DFT-PBEsol predicts that the (11-20) Ag1 La1 Se1 Te1 surface [R-3m] (t_film = 9.5 Å) has a valence band maximum below the vacuum level of 4.64 eV.
DFT-r2SCAN gives the (101) Ba1 O2 Y2 surface [I4/mmm] (t_film = 7.7 Å) a surface energy per unit area of 0.71 J/m^2.
TASK predicts that the (11-20) Cd3 Mg2 Se1 Te4 surface [R3m] (t_film = 9.0 Å) has a calculated electronic band gap of 2.90 eV.
vdW-DF-cx gives neutral Si on the Ge site (Si_Ge) in Ca1 Ge1 Ir2 Si1 [I4mm] (25-atom host supercell) a density of electronic states g(E) within roughly 0.4 eV on either side of the Fermi level of 0.297 states/eV per atom.
DFT-r2SCAN gives CuNbO3 [P21/c] a conduction-band effective mass of 1.25 m_0.
DFT-PBEsol gives a Ni-on-Li substitution (Ni_Li) in cation-ordered rock-salt Li3NbO4 (1 out of 12) a calculated largest energy gap near the Fermi level of 0.455 eV and a calculated HOMO-LUMO gap of 0.380 eV.
mTASK gives the (001) surface of PuSb [Fm-3m] (6.1 Å film) a magnetization M of 2.51 μB per atom.
DFT-r2SCAN gives the (10-10) Ga1 Ni1 Zr1 surface [P-62m] (t_film = 11.8 Å) a density of electronic states g(E) within roughly 0.2 eV on either side of the Fermi level of 0.604 states/eV per atom.
MACE-MPA-0 (machine-learned potential) gives a neutral In vacancy (site 2 of 2) in In3AlAs4 [Amm2] (32-atom cell, from the pure elements) an energy of formation of 1.97 eV.
MS0 predicts that the (100) surface of Ti3Ge2 [P4/mbm] (13.5 Å film) has a work function Φ of 3.87 eV.
HSE03 gives a Ni-on-Co substitution (Ni_Co) in Co4 Fe1 Hf1 [F-43m] (1 out of 16) (remark: doubtful: the cells may be in different spin or electronic states, so their differences needn't come from the stated change) a density of electronic states g(E) within roughly 0.4 eV on either side of the Fermi level of 0.448 states/eV per atom, a spin polarization ratio near the Fermi energy of -24.96 % and a total spin magnetic moment of the cell of 37.35 Bohr magnetons.
DFT-r2SCAN gives neutral Ru on the Co site (Ru_Co) (next to 9 Co and 3 Ru) in Co3 Ru1 [P-6m2] (36-atom host supercell) a mean outward relaxation of the nearest neighbours around the defect of 0.032 angstrom and a largest displacement of a host atom of 0.045 angstrom.